Formula  Symmetry  System  Method  Remark  Sn 3d core-level binding energy shift from the defect-free crystal [eV]  Initial-state term of ΔE$_B$(Sn 3d) (defective minus perfect crystal) [eV]  ΔE$_B$(Sn 3d) due to final-state effects (vs. the pristine host) [eV]
rutile SnO$_2$  P4$_2$/mnm, No. 136  ($\mathrm{N_{O}}$ + $\mathrm{H_{i}}$) complex, charge 0, atom: Sn with 5 O at 2.06 to 2.08 Å and 1 N at 2.12 Å, 2.1 Å from the defect  r2SCAN ΔSCF  such values missed their lab check, which had only other elements  -0.14  -0.08  -0.06